an O vacancy with added N near the interface of amorphous Al2O3 on amorphous In3GaZn2O8, 2.6 Å into the amorphous In3GaZn2O8 from interface 1; TASK (remark: one site in one model; shallow levels aren't counted; the defect moves or rebonds away from this site; includes a wider rearrangement of the stack; a more oxidized form may be more stable); equilibrium charge state for E_F = E_VBM of a-In3GaZn2O8 5 e
N_O near the a-HfO2/a-In3GaZn2O8 interface, a-In3GaZn2O8 side of interface 1, d = 6.4 Å; r²SCAN (remark: one site in one model; shallow levels aren't counted; includes a wider rearrangement of the stack; a more oxidized form may be more stable; its depth differs with its charge); equilibrium charge state for E_F = E_VBM of a-In3GaZn2O8 5 e